* single Li atom on unsupported pristine trigonal-prismatic (1H) monolayer MoS2 at 6% equibiaxial tensile strain: rev-vdW-DF2 on r2SCAN+rVV10 geometries (remark: the same calculation in r2SCAN+rVV10 missed its lab check) binding energy at the most stable site, relative to the free atom (positive = bound) 2.55 eV, ΔETS for atom permeation, referenced to the gas-phase atom 0.65 eV
* c-indium oxide, Mg–F defect pair (Mg_In–F_i), charge -1, spin 1/2, on the In site with 6 O at a mean 2.18 Å, about C1 symmetry, nucleus: O with 3 In at 2.12 to 2.18 Å and 1 Mg at 2.19 Å, 2.61 Å from the atom with the most spin: HSE06 (remark: a lower, rearranged state exists) isotropic ¹⁷O HFCC -18.0 MHz, anisotropic ¹⁷O hyperfine coupling constant b (A∥ = a + 2b) -11.5 MHz, ¹⁷O quadrupolar coupling constant CQ 1.75 MHz, EFG asymmetry (Vxx − Vyy)/Vzz 0.71, ∫(ρ↑ − ρ↓) dV over the atom's Voronoi cell 0.065 electrons, site-projected net spin of s character (PAW sphere) 0.003 electrons
* surface-bound Mo(PF3) on (001)-oriented, Mo/N-terminated beta-phase Mo2N: rev-vdW-DF2 (remark: this method missed its lab check) formation energy referenced to solid Mo and gas-phase HF, PH3 and H2 -1.11 eV
* hydroxylated β-Ga2O3(010) (5.8 terminal OH nm⁻², 5.8 bridging OH nm⁻²), reaction O-H* + SiH2Cl2 → O-SiH2Cl* + HCl (first ligand exchange), slab area 1.37 nm² per cell: transition-state theory on RPBE//r2SCAN+rVV10 (remark: r2SCAN+rVV10 missed its lab check on barriers; a higher saddle may lie on the way; a lower path may exist; other bonds change too) common logarithm of the reaction rate in s⁻¹ per open site under 1 Torr of reactant gas at 100 °C -9.7, common logarithm of the reaction rate in s⁻¹ per open site under 1 Torr of reactant gas at 200 °C -7.5, common logarithm of the reaction rate in s⁻¹ per open site under 1 Torr of reactant gas at 300 °C -6.0, common logarithm of the reaction rate in s⁻¹ per open site under 1 Torr of reactant gas at 400 °C -5.0